Simulation summary

gas-phase release of a singly charged hydrogen cation from SbHCl⁺ to form SbCl
functional: ωB97M-V//ωB97X-D3(BJ)
remark: not checked against measurements
dissociation energy at 0 K: 7.50 eV

aqueous conversion of [Zn(C5H7O2)(H2O)4]⁺ (octahedral, singlet, ligand bound by 2 carbonyl O) to [Zn(C5H7O2)(H2O)3]⁺ (trigonal bipyramidal, singlet, ligand bound by 2 carbonyl O), balanced by liquid water; ligand, in any protonation state: acetylacetonate
functional: LC-ωPBE-D3(BJ)/SMD//B3LYP-D4 with no outer waters
remark: not checked against measurements
standard Gibbs energy change at 25 °C: -0.8 kJ/mol

gas-phase reaction AsH2Me → AsH + CH4
functional: r²SCAN-D4//PBE0-D3(BJ)
remark: not checked against measurements; the products need a change of spin
activation enthalpy at 298 K (one step): 202.3 kJ/mol

CH3C(C)OH adsorbed on Ru(0001)
functional: rev-vdW-DF2
remark: this method missed its lab check
formation energy (against CH4(g), H2O(g) and H2(g)): 2.15 eV

prereaction complex for the ligand exchange RhCl(CO)2(g) + Zn(C2H5)2(g) → Rh(C2H5)(CO)2(g) + Zn(C2H5)Cl(g), in the singlet electronic state
functional: ωB97X-D3(BJ)
Zn-Cl distance (bond that the reaction forms): 2.59 Å
Zn-Cl Mayer bond order (bond that the reaction forms): 0.26

free-standing rutile (P42/mnm) GeO2(101) slab with 2 cation layers, bare surfaces
functional: r²SCAN+rVV10
remark: not checked against measurements; the film left that phase as it relaxed, and what it became depends on the search
spacing between cation layers 1 and 2 (counted from the surface, mean of both faces): 2.147 Å

single water molecule incorporated molecularly or as two hydroxyl groups in amorphous indium gallium zinc oxide (In:Ga:Zn = 1:2:1), Fermi level at the conduction band minimum, against water vapour
functional: HSE06 hybrid DFT
remark: a learned potential made the glass; not checked against measurements, and a related check on crystals missed; without dispersion
standard deviation over sites beside voids of the formation energy (charge 0, as two hydroxyls): 0.27 eV
standard deviation over sites beside voids of the formation energy (charge 0, as a whole molecule): 0.20 eV

gaseous TiCp(NMe2), name: (cyclopentadienyl)(dimethylamido)titanium
functional: ωB97M-V//ωB97X-D3(BJ)
remark: not checked against measurements
vertical ionization energy: 5.86 eV
adiabatic ionization energy (the cation is rearranged): 5.62 eV